DFT results

FeCo2, (0001) film, about 12 Å thick ({111} on the underlying cubic axes), with Pd for the outermost Co / PBE / density of states within about 0.2 eV of the Fermi level: 0.849 states/eV per atom / spin polarisation near the Fermi level: -48.00 % / largest spin moment on one atom: 2.649 μB
Ge<sub>4</sub>Mo<sub>2</sub>Si<sub>2</sub>W(0 0 1) (space group No. 12), 18.7 Å thick film / PBE / density of states within about 0.2 eV of the Fermi level: 0.359 states/eV per atom
ω-zirconium(0001), 8.3 Å thick film / PBE / density of states within about 0.2 eV of the Fermi level: 1.351 states/eV per atom
CrB-type molybdenum monoboride(0 0 1), 9.2 Å thick film / r2SCAN / density of states within about 0.2 eV of the Fermi level: 0.612 states/eV per atom
ZrGeSi (space group C2/c) / PBEsol / density of states within about 0.2 eV of the Fermi level: 0.320 states/eV per atom
Hf2SSeTe2 (space group Cm) / rev-vdW-DF2 / density of states within about 0.2 eV of the Fermi level: 0.121 states/eV per atom
ditantalum nitride(1 1 0) (space group No. 141), 4.6 Å thick film / LDA / density of states within about 0.2 eV of the Fermi level: 0.853 states/eV per atom
tetragonal chromium monoboride(1 1 0), 4.1 Å thick film / r²SCAN+rVV10 (remark: doubtful) / density of states within about 0.2 eV of the Fermi level: 0.628 states/eV per atom
NiTi, (010) film, about 10 Å thick, with Co for the outermost Ni / LDA (VWN) / density of states within about 0.2 eV of the Fermi level: 1.090 states/eV per atom
hcp In (space group P63/mmc) / r2SCAN / density of states within about 0.2 eV of the Fermi level: 0.444 states/eV per atom / mean Fermi velocity: 14.41 10⁵ m/s
iron monoboride(0 0 1) (space group No. 63), 4.4 Å thick film / PBEsol / density of states within about 0.2 eV of the Fermi level: 0.867 states/eV per atom / spin polarisation near the Fermi level: -49.59 % / largest spin moment on one atom: 1.617 μB
titanium nitride(1 1 0), 7.4 Å thick film / PBE / density of states within about 0.2 eV of the Fermi level: 0.496 states/eV per atom
As<sub>2</sub>BaCoCu(1 0 0) (space group No. 119), 8.3 Å thick film / PW91 / density of states within about 0.2 eV of the Fermi level: 0.695 states/eV per atom / spin polarisation near the Fermi level: -13.20 % / largest spin moment on one atom: 1.263 μB
ordered W<sub>0.5</sub>Mo<sub>0.5</sub>Si<sub>2</sub>(1 1 0) (space group No. 123), 4.5 Å thick film / LDA / density of states within about 0.2 eV of the Fermi level: 0.707 states/eV per atom
zirconium monosulfide, slab model of the (110) surface, thickness of about 8 Å, with substitution of the outermost S by O / PBE / density of states within about 0.2 eV of the Fermi level: 0.948 states/eV per atom
B20 PtAl (space group P213), (001) surface, 4.9 Å film / PBE / density of states within about 0.2 eV of the Fermi level: 0.530 states/eV per atom
ordered Hf<sub>0.5</sub>Zr<sub>0.5</sub>N(11-20) (space group No. 187), 7.9 Å thick film / r2SCAN / density of states within about 0.2 eV of the Fermi level: 0.491 states/eV per atom
β-brass (CuZn) (space group No. 221), (1 1 0) facet, 12.5 Å thick film / r²SCAN+D3(BJ) (remark: doubtful) / density of states within about 0.2 eV of the Fermi level: 0.319 states/eV per atom
Mo3B2 (space group P4/mbm), (100) surface, 9.0 Å film / PBE / density of states within about 0.2 eV of the Fermi level: 0.483 states/eV per atom
CoNiSi<sub>2</sub> (space group No. 26) / PBEsol / density of states within about 0.2 eV of the Fermi level: 0.336 states/eV per atom
Al<sub>6</sub>FeMo(0 1 0) (space group No. 12), 9.1 Å thick film / PBEsol (remark: doubtful) / density of states within about 0.2 eV of the Fermi level: 0.646 states/eV per atom
palladium(3 1 1), 10.5 Å thick film / PBEsol / density of states within about 0.2 eV of the Fermi level: 2.127 states/eV per atom
rock-salt ScC (space group Fm-3m), (001) surface, 9.3 Å film / r2SCAN / density of states within about 0.2 eV of the Fermi level: 0.772 states/eV per atom
CHf<sub>2</sub>N<sub>2</sub>Ti(10-10) (space group No. 164), 11.0 Å thick film / PBEsol / density of states within about 0.2 eV of the Fermi level: 0.361 states/eV per atom
nickel disulfide(0 0 1) (space group No. 62), 5.5 Å thick film / WC / density of states within about 0.2 eV of the Fermi level: 0.637 states/eV per atom
IrRhAl2 (space group P4/mmm), (110) surface, 6.3 Å film / optB88-vdW / density of states within about 0.2 eV of the Fermi level: 0.466 states/eV per atom
AgAl3, (010) film, about 12 Å thick ({110} on the underlying cubic axes), with Co for the outermost Ag / r²SCAN+rVV10 (remark: doubtful) / density of states within about 0.2 eV of the Fermi level: 0.487 states/eV per atom
ZrTiTe4 (space group P2/m), sheet, 1 layer / r2SCAN (remark: doubtful: the k-mesh, or the interpolation on it, may be too coarse) / density of states within about 0.2 eV of the Fermi level: 0.284 states/eV per atom
rock-salt cerium monosulfide(1 1 0), 7.9 Å thick film / r²SCAN+D4 (remark: doubtful) / density of states within about 0.2 eV of the Fermi level: 2.750 states/eV per atom
3R-niobium disulfide, two-dimensional crystal, layer count 1 / rev-vdW-DF2 / density of states within about 0.2 eV of the Fermi level: 0.861 states/eV per atom
AlTa(0 1 0) (space group No. 65), 14.8 Å thick film / r2SCAN / density of states within about 0.2 eV of the Fermi level: 0.472 states/eV per atom
LiIn (space group Pm-3m) / optB86b-vdW / density of states within about 0.2 eV of the Fermi level: 0.304 states/eV per atom / mean Fermi velocity: 12.18 10⁵ m/s